Relaxed structures from a DFT study of interstitial Be at the threading screw (c-type) dislocation in AlN (P63mc)

They can include metastable forms and reference structures, such as a clean host or a free molecule. Learned potentials proposed many of the starting structures, and made any amorphous part.

The defect in the dipole's cell (Al336BeN336, charge +2), relaxed in r2SCAN:
673
Lattice="17.0646 -18.8737 2.4891 20.2065 18.8737 -2.4891 0 0 9.9566" pbc="T T T"
N 14.276 11.662 -1.527
N 26.653 11.688 -1.425
N 17.39 11.664 -1.266
N 20.474 11.687 -1.174
N 23.564 11.696 -1.23
N 15.859 14.319 -1.166
Al 14.24 9.861 -0.972
N 18.929 14.395 -1.021
N 22.022 14.401 -1.011
Al 26.676 9.888 -0.893
Al 15.808 7.207 -0.814
Al 25.113 7.2 -0.794
Al 18.908 7.177 -0.656
Al 22.012 7.187 -0.653
Al 17.367 9.863 -0.729
Al 23.569 9.89 -0.701
Al 15.819 12.512 -0.723
Al 25.131 12.582 -0.671
N 20.466 17.1 -0.728
Al 17.349 4.494 -0.58
Al 20.467 9.878 -0.642
Al 18.923 12.568 -0.564
Al 20.453 4.489 -0.517
Al 22.026 12.58 -0.548
Al 17.378 15.246 -0.385
Al 20.48 15.269 -0.326
N 34.348 1.796 -0.166
N 4.917 4.508 -0.092
Al 1.811 0.884 0.132
Al 4.907 0.885 0.112
N 7.984 4.621 0.107
Al 14.107 -0.924 0.172
Al 35.968 0.878 0.21
N 9.341 2.081 0.181
N 32.838 4.497 0.238
Al 7.95 0.929 0.258
N 31.117 1.751 0.28
N 27.92 -2.214 0.356
Al 32.823 0.847 0.418
N 9.602 7.219 0.417
Al 6.459 3.597 0.494
N 11.162 4.511 0.592
N 29.719 4.518 0.648
N 11.16 9.921 0.584
Al 29.73 -1.58 0.729
Al 11.07 1.504 0.671
N 29.783 -4.557 0.839
Al 12.664 -3.526 0.808
Al 7.981 6.352 0.819
N 12.711 7.214 0.778
N 28.188 7.205 0.839
Al 26.568 -6.398 0.937
Al 9.452 3.775 0.89
N 14.258 9.912 0.928
Al 28.062 -3.95 1.005
N 28.09 1.869 0.963
N 12.878 1.965 1.024
Al 31.326 3.61 0.957
N 26.589 4.543 1.026
N 26.637 9.886 1.006
N 7.988 -4.48 1.055
N 14.283 4.556 1.089
N 15.819 7.212 1.086
N 25.073 7.21 1.102
Al 11.135 -6.283 1.168
N 9.576 -1.725 1.226
Al 11.12 6.305 1.179
N 18.903 7.178 1.243
N 21.99 7.191 1.248
N 17.368 9.893 1.167
N 23.542 9.904 1.199
N 15.817 12.596 1.166
N 25.098 12.601 1.231
Al 9.578 -8.986 1.304
N 31.446 -1.946 1.274
N 17.345 4.471 1.319
N 23.522 4.497 1.297
Al 29.781 6.315 1.255
N 20.455 9.894 1.257
N 18.917 12.6 1.334
Al 29.753 -6.351 1.39
N 4.914 -4.472 1.359
N 25.047 1.828 1.416
Al 28.175 3.693 1.447
N 20.438 4.473 1.384
Al 12.674 8.998 1.354
Al 28.226 8.997 1.443
N 22.006 12.603 1.351
Al 8.026 -6.294 1.544
Al 9.574 -3.609 1.507
N 6.44 -1.77 1.539
Al 29.662 1.141 1.479
N 15.767 1.747 1.549
N 17.372 15.302 1.506
N 18.873 1.766 1.615
N 21.973 1.776 1.582
Al 12.706 3.681 1.553
Al 14.239 6.34 1.581
Al 26.652 6.337 1.581
Al 14.232 11.691 1.551
N 20.464 15.301 1.572
N 3.363 -1.769 1.701
Al 15.795 8.998 1.651
Al 25.108 8.998 1.694
Al 26.662 11.659 1.659
Al 31.365 -3.676 1.81
N 34.412 -1.773 1.773
N 23.414 -0.924 1.849
N 26.269 -0.8 1.825
Al 25.089 3.647 1.838
Al 17.338 6.289 1.804
Al 23.55 6.308 1.806
Al 18.906 8.977 1.811
Al 22.009 8.989 1.824
Al 17.364 11.669 1.809
Al 23.568 11.687 1.849
Al 6.482 -3.605 1.924
N 17.284 -0.934 1.945
N 20.38 -0.927 1.899
Al 15.772 3.601 1.893
Al 20.448 6.288 1.881
Al 20.466 11.678 1.903
Al 15.803 14.366 1.872
N 1.8 0.923 2.033
N 4.907 0.933 2.018
Al 26.593 0.997 1.972
Al 18.881 3.595 2.03
Al 21.989 3.603 2.01
Al 3.377 -3.6 2.104
N 14.085 -0.978 2.091
N 29.148 -0.641 2.096
N 7.956 0.948 2.125
N 35.951 0.922 2.106
Al 18.919 14.366 2.061
Al 22.024 14.375 2.067
N 18.863 -3.619 2.213
N 21.974 -3.622 2.211
Al 27.729 -1.788 2.172
Al 7.89 -0.88 2.233
Al 10.667 -0.695 2.212
Al 14.135 0.942 2.164
Al 23.52 0.917 2.203
Al 17.309 0.905 2.293
Al 20.418 0.906 2.289
N 32.781 0.918 2.322
Al 20.477 17.066 2.344
N 18.867 -14.38 2.357
N 20.427 -6.304 2.41
N 15.748 -3.622 2.359
N 25.085 -3.605 2.353
Al 32.801 -0.992 2.447
Al 1.82 -0.91 2.423
Al 4.908 -0.909 2.359
N 10.991 1.021 2.447
N 6.477 3.625 2.4
N 15.743 -14.386 2.465
N 17.315 -11.696 2.525
N 20.427 -11.682 2.492
N 18.873 -8.997 2.512
N 21.983 -8.98 2.548
N 17.316 -6.307 2.468
N 23.546 -6.301 2.515
Al 35.984 -0.915 2.465
N 23.527 -11.641 2.614
N 15.766 -9.009 2.625
Al 18.837 -1.788 2.609
Al 21.904 -1.788 2.581
Al 24.888 -1.765 2.595
N 14.202 -11.686 2.701
N 25.107 -8.977 2.749
N 14.209 -6.342 2.674
N 12.635 -3.68 2.713
Al 15.726 -1.772 2.694
Al 3.361 1.782 2.704
N 9.555 3.706 2.749
N 8.027 6.334 2.718
N 26.657 -6.267 2.837
Al 6.442 1.788 2.789
N 31.338 3.728 2.841
Al 17.324 -15.297 2.916
Al 20.427 -15.295 2.879
N 12.648 -8.993 2.878
Al 17.317 -4.486 2.934
Al 20.41 -4.488 2.865
Al 23.511 -4.483 2.943
N 28.135 -3.474 2.898
Al 34.416 1.758 2.881
Al 18.878 -12.6 3.047
N 11.088 -11.678 2.992
Al 4.911 4.485 2.983
Al 14.219 -15.3 3.099
Al 21.972 -12.587 3.091
Al 17.332 -9.903 3.143
Al 20.425 -9.891 3.106
Al 18.874 -7.192 3.05
Al 21.968 -7.181 3.079
N 11.088 -6.301 3.068
Al 9.496 1.86 3.054
N 11.16 6.287 3.079
Al 15.777 -12.599 3.154
Al 23.513 -9.868 3.229
N 9.54 -8.986 3.202
Al 15.787 -7.209 3.178
Al 14.238 -4.54 3.155
Al 7.978 4.526 3.237
N 29.748 6.327 3.153
Al 14.232 -9.892 3.324
Al 25.063 -7.184 3.288
N 29.772 -6.206 3.288
Al 26.587 -4.455 3.308
Al 12.719 -1.96 3.302
N 29.69 1.504 3.321
N 28.101 3.779 3.338
Al 32.929 4.556 3.309
N 12.711 8.981 3.253
N 28.198 9.002 3.342
Al 12.68 -12.578 3.395
N 7.963 -6.324 3.445
N 9.428 -3.717 3.376
Al 31.446 1.999 3.402
N 12.671 3.529 3.449
N 14.279 11.674 3.445
Al 26.635 -9.872 3.497
Al 12.682 -7.2 3.466
N 14.252 6.275 3.475
N 26.614 6.355 3.481
Al 9.566 7.192 3.486
N 15.816 8.974 3.549
Al 11.129 -9.886 3.614
Al 28.184 -7.168 3.648
N 25.087 9.006 3.593
N 26.643 11.678 3.559
Al 11.103 -4.513 3.656
N 31.329 -3.462 3.737
Al 29.482 -0.207 3.735
N 25.083 3.601 3.75
Al 11.077 4.499 3.689
Al 29.78 4.551 3.714
N 17.354 6.264 3.703
N 23.541 6.284 3.709
N 18.921 8.964 3.709
N 22.007 8.983 3.725
Al 11.123 9.879 3.663
N 17.396 11.656 3.702
N 23.56 11.702 3.749
Al 9.573 -7.203 3.827
N 6.436 -3.57 3.834
N 10.964 -1.361 3.799
N 15.788 3.56 3.784
N 20.454 6.266 3.781
N 20.474 11.685 3.803
N 15.882 14.331 3.754
Al 29.704 -4.404 3.9
N 26.655 0.919 3.87
N 18.89 3.567 3.929
N 21.992 3.569 3.912
Al 12.665 7.184 3.866
Al 28.222 7.221 3.915
N 3.349 -3.57 4.003
Al 14.237 9.863 4.005
N 18.939 14.385 3.961
N 22.029 14.402 3.967
N 7.908 -0.86 4.078
N 14.125 0.863 4.078
N 23.549 0.873 4.114
Al 28.079 2.119 4.09
Al 14.2 4.481 4.143
Al 26.616 4.615 4.139
Al 26.668 9.886 4.09
Al 7.977 -4.59 4.172
Al 9.291 -2.051 4.205
N 17.309 0.872 4.186
N 20.432 0.874 4.19
Al 12.452 1.758 4.233
Al 15.783 7.177 4.163
Al 25.092 7.23 4.189
Al 17.362 9.853 4.244
Al 15.835 12.518 4.228
N 20.502 17.101 4.244
N 1.807 -0.877 4.32
N 4.889 -0.873 4.257
Al 18.896 7.172 4.32
Al 22 7.192 4.327
Al 20.461 9.877 4.335
Al 23.561 9.9 4.28
Al 25.13 12.586 4.308
Al 4.916 -4.499 4.439
N 32.836 -0.872 4.378
N 35.98 -0.872 4.355
Al 17.318 4.484 4.395
Al 23.539 4.514 4.381
Al 18.925 12.561 4.414
Al 22.025 12.582 4.431
N 18.874 -1.819 4.507
N 21.96 -1.823 4.482
N 25.028 -1.83 4.467
Al 25.081 1.864 4.516
Al 20.438 4.489 4.462
N 15.797 -1.829 4.588
N 3.378 1.809 4.605
Al 15.707 1.797 4.571
Al 17.395 15.25 4.581
Al 20.49 15.269 4.648
Al 6.443 -1.805 4.679
N 6.52 1.811 4.69
Al 18.864 1.801 4.685
Al 21.986 1.806 4.658
N 17.316 -15.269 4.815
N 20.429 -15.263 4.779
N 17.327 -4.515 4.833
N 20.437 -4.508 4.765
N 23.577 -4.502 4.847
Al 3.365 -1.807 4.786
Al 34.441 -1.813 4.806
N 34.408 1.811 4.784
N 18.879 -12.583 4.947
Al 31.382 -1.833 4.926
Al 26.363 -0.685 4.883
N 9.702 1.86 4.911
N 4.938 4.497 4.885
N 14.2 -15.274 4.995
N 21.989 -12.569 4.991
N 17.329 -9.904 5.043
N 20.438 -9.886 5.006
N 18.883 -7.202 4.951
N 21.998 -7.187 4.98
N 14.266 -4.62 5.05
Al 17.335 -0.886 5.02
Al 20.412 -0.886 4.986
Al 23.474 -0.877 4.968
N 15.763 -12.585 5.054
N 23.547 -9.87 5.126
N 15.788 -7.234 5.077
N 12.913 -2.079 5.133
Al 1.825 0.885 5.111
Al 4.941 0.882 5.1
N 8.058 4.517 5.127
Al 17.321 -17.095 5.233
N 14.214 -9.882 5.223
N 25.115 -7.19 5.182
N 26.736 -4.476 5.212
Al 14.303 -0.927 5.2
Al 8.133 0.923 5.188
Al 35.992 0.882 5.189
N 32.879 4.552 5.212
N 12.667 -12.537 5.29
Al 18.88 -3.585 5.292
Al 21.978 -3.588 5.287
N 31.4 1.947 5.265
Al 18.88 -14.397 5.435
N 26.673 -9.878 5.394
N 12.652 -7.207 5.367
Al 15.788 -3.598 5.425
N 29.758 -0.738 5.37
Al 32.915 0.909 5.417
N 9.611 7.194 5.384
Al 15.783 -14.399 5.54
N 11.098 -9.881 5.513
N 28.239 -7.185 5.544
Al 17.337 -6.291 5.543
Al 20.427 -6.284 5.49
Al 25.08 -3.575 5.464
Al 6.48 3.579 5.488
Al 17.336 -11.701 5.603
Al 20.427 -11.69 5.57
Al 18.881 -8.991 5.589
Al 21.973 -8.979 5.629
Al 23.526 -6.282 5.602
N 11.091 -4.504 5.554
Al 11.189 -1.496 5.645
N 11.181 4.502 5.582
N 29.747 4.516 5.623
N 11.156 9.875 5.56
Al 23.513 -11.671 5.7
Al 15.799 -9.005 5.707
N 9.543 -7.196 5.726
Al 14.248 -11.669 5.78
Al 25.077 -8.993 5.824
Al 14.27 -6.349 5.768
N 29.814 -4.46 5.813
Al 12.801 -3.774 5.84
Al 9.581 3.529 5.81
Al 8.017 6.29 5.789
N 12.708 7.186 5.763
N 28.193 7.21 5.816
Al 26.621 -6.318 5.9
N 28.107 1.93 5.921
N 14.272 9.858 5.903
Al 12.686 -8.99 5.957
N 9.381 -1.957 6.016
Al 29.803 1.229 5.961
Al 31.391 3.681 5.978
N 14.272 4.481 6.025
N 26.62 4.542 6.038
N 26.65 9.905 5.989
Al 11.137 -11.663 6.074
Al 11.135 -6.299 6.134
N 7.974 -4.546 6.075
N 15.818 7.175 6.058
N 25.083 7.211 6.088
N 17.385 9.849 6.142
N 15.874 12.49 6.127
Al 28.166 -3.809 6.22
N 12.687 1.735 6.182
Al 11.115 6.277 6.169
Al 29.785 6.316 6.226
N 18.913 7.163 6.22
N 22.001 7.181 6.228
N 20.464 9.885 6.236
N 23.551 9.906 6.179
N 25.112 12.611 6.207
Al 9.581 -8.983 6.281
Al 29.758 -6.327 6.342
N 4.914 -4.465 6.338
N 17.351 4.467 6.297
N 23.549 4.472 6.279
Al 12.677 8.968 6.331
N 18.931 12.583 6.316
N 22.018 12.602 6.33
N 25.13 1.754 6.412
N 20.453 4.462 6.362
Al 28.233 9.004 6.422
Al 8.02 -6.335 6.548
Al 9.552 -3.675 6.534
N 15.818 1.771 6.474
Al 12.683 3.612 6.479
Al 28.209 3.686 6.486
Al 14.234 6.287 6.536
Al 14.266 11.621 6.524
N 17.39 15.276 6.49
N 20.483 15.299 6.547
N 6.491 -1.741 6.575
N 26.676 -0.963 6.63
N 18.9 1.762 6.586
N 22.012 1.756 6.559
Al 26.663 6.339 6.573
Al 15.804 8.962 6.625
Al 26.688 11.692 6.637
N 3.385 -1.764 6.686
N 34.528 -1.782 6.701
Al 25.119 9.006 6.675
Al 31.419 -3.737 6.849
N 31.609 -1.893 6.775
Al 25.121 3.605 6.827
Al 17.345 6.28 6.782
Al 23.563 6.294 6.786
Al 18.921 8.957 6.79
Al 22.02 8.983 6.802
Al 17.398 11.613 6.789
Al 23.582 11.69 6.827
Al 6.489 -3.599 6.904
N 23.559 -0.952 6.855
N 17.342 -0.935 6.923
N 20.441 -0.934 6.883
Al 15.781 3.601 6.871
Al 20.459 6.278 6.86
Al 20.482 11.67 6.882
Al 15.908 14.204 6.892
N 1.821 0.925 7.012
N 4.948 0.935 6.995
Al 26.722 0.87 6.974
Al 18.893 3.591 7.006
Al 22.006 3.589 6.991
Al 18.947 14.355 7.035
Al 22.043 14.375 7.045
N 17.318 -17.066 7.135
Al 3.384 -3.597 7.086
N 14.303 -0.94 7.063
N 35.974 0.923 7.094
N 8.158 0.982 7.109
N 18.885 -3.621 7.192
N 22 -3.631 7.182
Al 8.126 -0.943 7.178
Al 11.565 0.729 7.164
Al 14.356 0.886 7.172
Al 23.567 0.898 7.203
N 18.879 -14.381 7.336
N 25.134 -3.653 7.342
N 15.775 -3.625 7.331
Al 4.949 -0.905 7.341
Al 30.101 -0.879 7.283
Al 17.351 0.905 7.266
Al 20.447 0.901 7.27
N 32.879 0.925 7.296
Al 20.506 17.06 7.331
N 15.761 -14.377 7.441
N 17.326 -6.31 7.444
N 20.435 -6.308 7.389
N 11.279 -0.988 7.401
Al 1.847 -0.908 7.403
Al 36.047 -0.916 7.447
N 6.496 3.62 7.384
N 17.322 -11.693 7.504
N 20.436 -11.688 7.471
N 18.879 -8.999 7.49
N 21.989 -8.992 7.528
N 23.551 -6.31 7.498
Al 25.157 -1.774 7.542
Al 33.08 -0.904 7.461
N 23.547 -11.679 7.596
N 15.773 -9.002 7.607
Al 18.882 -1.79 7.591
Al 21.983 -1.797 7.562
N 14.216 -11.667 7.681
N 25.104 -9.007 7.719
N 14.226 -6.329 7.668
N 12.697 -3.697 7.698
Al 15.807 -1.79 7.716
Al 3.384 1.783 7.679
Al 6.512 1.77 7.724
N 9.61 3.685 7.715
N 8.038 6.339 7.681
N 26.658 -6.342 7.784
Al 20.428 -4.489 7.844
N 29.785 0.914 7.782
Al 17.335 -15.295 7.894
Al 20.44 -15.297 7.856
N 12.652 -8.985 7.857
Al 17.334 -4.491 7.909
Al 23.529 -4.485 7.927
Al 34.438 1.782 7.885
N 31.312 3.601 7.876
Al 18.884 -12.601 8.027
N 11.098 -11.666 7.976
Al 18.88 -7.194 8.029
N 11.094 -6.276 8.035
N 28.246 -3.749 8.025
Al 12.758 -1.851 7.997
Al 4.92 4.476 7.965
Al 14.238 -15.285 8.069
Al 15.784 -12.593 8.132
Al 21.981 -12.6 8.072
Al 17.336 -9.902 8.124
Al 20.428 -9.896 8.085
Al 21.972 -7.19 8.059
N 11.163 6.303 8.071
N 29.743 6.279 8.126
Al 23.519 -9.897 8.204
N 9.546 -8.969 8.182
Al 15.797 -7.206 8.166
N 29.798 -6.361 8.237
Al 14.27 -4.525 8.183
Al 8.005 4.536 8.167
N 12.713 8.985 8.232
Al 14.237 -9.882 8.306
Al 25.06 -7.221 8.257
Al 26.577 -4.567 8.311
Al 31.32 1.776 8.282
Al 9.52 1.96 8.301
N 12.822 3.725 8.35
Al 32.904 4.495 8.302
N 28.2 8.985 8.32
Al 12.697 -12.555 8.381
Al 12.685 -7.19 8.439
N 8.005 -6.266 8.443
N 9.585 -3.515 8.431
N 28.191 3.551 8.373
N 14.291 6.328 8.437
Al 26.629 -9.903 8.473
N 26.645 6.286 8.466
Al 9.566 7.19 8.471
N 15.828 8.988 8.527
Al 11.131 -9.876 8.595
Al 28.179 -7.226 8.625
Al 11.147 4.508 8.647
N 25.101 8.988 8.571
Al 11.121 9.868 8.64
Al 11.178 -4.494 8.653
N 31.472 -3.876 8.683
N 25.099 3.549 8.718
Al 29.785 4.499 8.71
N 17.367 6.273 8.685
N 23.553 6.268 8.684
N 18.925 8.968 8.691
N 22.013 8.979 8.702
Al 9.591 -7.184 8.818
N 6.47 -3.556 8.794
Be 28.538 -2.411 8.836
N 11.28 1.376 8.77
N 15.819 3.573 8.781
N 20.462 6.265 8.759
Al 12.681 7.196 8.833
Al 29.822 -4.643 8.909
N 29.905 -1.571 8.915
N 26.675 0.76 8.881
N 18.909 3.566 8.905
N 22.003 3.562 8.889
Al 28.228 7.198 8.897
N 3.372 -3.569 8.984
N 14.338 0.866 9.022
Al 28.304 1.754 9.002
Al 8.062 -4.479 9.129
N 8.137 -0.859 9.092
N 23.554 0.859 9.099
Al 26.663 4.506 9.097
Al 14.281 4.587 9.142
Al 9.816 -1.755 9.241
N 4.949 -0.872 9.233
N 17.362 0.871 9.165
N 20.448 0.87 9.168
Al 12.958 2.052 9.167
Al 31.641 -2.125 9.33
N 1.833 -0.879 9.301
N 32.995 -0.883 9.31
N 36.015 -0.886 9.348
Al 4.949 -4.489 9.414
N 25.047 -1.871 9.441
Al 23.562 4.492 9.352
N 18.849 -1.82 9.489
N 21.954 -1.833 9.453
Al 25.134 1.795 9.473
Al 6.556 -1.797 9.592
N 15.717 -1.815 9.617
N 3.354 1.811 9.578
N 6.446 1.828 9.621
Al 15.812 1.803 9.61
Al 22.002 1.8 9.638
N 20.418 -4.509 9.744
Al 18.896 1.802 9.67
N 17.321 -15.266 9.794
N 20.438 -15.263 9.756
N 17.299 -4.508 9.811
N 23.531 -4.522 9.827
Al 3.405 -1.805 9.757
Al 34.495 -1.832 9.834
N 18.876 -12.582 9.926
N 18.868 -7.2 9.93
N 12.534 -1.859 9.854
Al 23.498 -0.902 9.907
Al 26.529 -0.927 9.91
N 14.207 -15.27 9.97
N 15.761 -12.583 10.033
N 21.989 -12.579 9.971
N 17.319 -9.896 10.023
N 20.429 -9.89 9.985
N 21.98 -7.197 9.958
Al 17.298 -0.886 10.008
Al 20.406 -0.892 9.957
N 23.533 -9.888 10.101
N 15.759 -7.208 10.063
N 14.183 -4.52 10.073
Al 17.337 -17.09 10.213
N 14.203 -9.89 10.205
N 25.075 -7.251 10.155
N 26.566 -4.681 10.173
N 12.652 -12.58 10.279
N 12.636 -7.202 10.337
Al 18.861 -3.585 10.27
Al 21.958 -3.589 10.265
Al 18.885 -14.396 10.413
N 26.665 -9.888 10.376
Al 15.761 -3.583 10.421
Al 25.045 -3.613 10.415
Al 15.783 -14.394 10.519
Al 20.427 -11.694 10.548
N 11.093 -9.893 10.493
N 28.219 -7.209 10.533
Al 17.322 -6.285 10.526
Al 20.416 -6.285 10.467
N 11.069 -4.502 10.546
Al 17.331 -11.696 10.582
Al 18.874 -8.99 10.568
Al 21.966 -8.986 10.604
Al 23.511 -6.299 10.57
Al 23.514 -11.681 10.671
Al 15.782 -8.994 10.685
N 9.546 -7.193 10.714
Al 14.226 -6.297 10.74
Al 14.235 -11.685 10.76
Al 25.059 -9.021 10.804
Al 12.678 -8.987 10.935
Al 11.127 -11.683 11.05
N 17.299 -17.068 12.114
